Calculated properties

Within LDA, the neutral Ba self-interstitial in Ba5Al6 in P-6m2 (aluminum-rich, 33 atoms/cell) (remark: doubtful: it includes the strain energy of another functional's geometry) is found to have a formation energy of 1.3 eV. A neutral Mg vacancy (site 2 of 3) in Ba2Mg4Sn3Bi in P-4m2 (relative to the pure elements, supercell of 30 atoms) was studied in GGA-PBEsol, where its formation energy equals 1.7 eV. Neutral interstitial H in Sr4RuFeO8 in Cmmm (relative to the pure elements, supercell of 28 atoms) was studied in LDA (remark: doubtful: it includes the strain energy of another functional's geometry), where its formation energy equals -0.8 eV. Within PET-OMAD-S (machine-learned potential), a neutral Ga vacancy in Pt6AuGa in P4/mmm (32-atom cell, from the pure elements) is found to have a formation energy of 2.6 eV. Neutral interstitial H in ordered Si0.5Sn0.375Ge0.125 in P-43m (relative to the pure elements, supercell of 32 atoms) was studied in GGA-PBEsol, where its formation energy equals 1.2 eV. The neutral N self-interstitial in Y6ScGaN8 in P2/m (relative to the pure elements, supercell of 32 atoms) was studied in LDA (remark: doubtful: it includes the strain energy of another functional's geometry), where its formation energy equals 0.5 eV. Within LDA, a neutral Sn antisite on the Cr site in Cr4SnSe8 in F-43m (relative to the pure elements, supercell of 26 atoms) (remark: doubtful: it includes the strain energy of another functional's geometry) is found to have a formation energy of 0.3 eV. Within BLYP, a neutral La vacancy (6-fold site) in La8As3P3N in R-3m (relative to the pure elements, supercell of 30 atoms) (remark: doubtful: it includes the strain energy of another functional's geometry) is found to have a formation energy of 4.7 eV. A neutral Ir vacancy in Ir2AuTe4 in Fd-3m (56-atom cell, from the pure elements) was studied in r²SCAN, where its formation energy equals 2.0 eV. A neutral O vacancy in BaCdOSe in P6_3mc (relative to the pure elements, supercell of 32 atoms) was studied in HSE, where its formation energy equals 3.8 eV. Within HSE06+D3(BJ), a neutral S vacancy (site 7 of 8) in NbWS4 in R3m (relative to the pure elements, supercell of 36 atoms) (remark: doubtful: it includes the strain energy of another functional's geometry) is found to have a formation energy of 4.4 eV. Within r2SCAN+D3(BJ), a neutral S vacancy (site 2 of 5) in Hf2Zr2S5Se3 in P3m1 (relative to the pure elements, supercell of 36 atoms) is found to have a formation energy of 4.4 eV.